formula	symmetry	theory	remark	energy of formation [eV per atom]
CsPd2O3	R-3m	revTPSS	doubtful: it includes the strain energy of another functional's geometry	-0.72
Ru2CoPdSi8	R3m	MACE-MPA-0 (machine-learned potential)	-	-0.30
Zr3O	R-3c	PBE	-	-1.42
Cu2PBr	P-6m2	PBE+D3(BJ)	-	0.18
GeSc2SeTe3	Imm2	SevenNet-0 (machine-learned potential)	-	-0.91
PdNi3Si4	R3	LDA	doubtful: it includes the strain energy of another functional's geometry	-0.41
RbVMnO6	Imma	RPBE	-	-1.51
NbIrSi	Pnma	PET-OMAD-S (machine-learned potential)	-	-0.90